r²SCAN+rVV10 predicts that In2Se4Te [C2] has a formation energy per atom of -0.47 eV/atom.
r²SCAN+rVV10 gives Ir2O7Ti [P2_1/c] a formation energy per atom of -1.54 eV/atom.
DFT-r2SCAN gives Zr2VSi [P-421m] a formation energy per atom of -0.57 eV/atom.
DFT-r2SCAN gives La3SbSi3 [C2/m] a formation energy per atom of -0.93 eV/atom.
r²SCAN+rVV10 gives ZnAu3GaSe4 [Cm] a formation energy per atom of -0.35 eV/atom.
DFT-r2SCAN predicts that CaLaMgO6Ta [P2_1] has a formation energy per atom of -3.41 eV/atom.
r²SCAN+U predicts that Cu2O3 [C2/c] has a formation energy per atom of -0.52 eV/atom.
DFT-r2SCAN gives AuLi2O4Si [C2/c] a formation energy per atom of -1.99 eV/atom.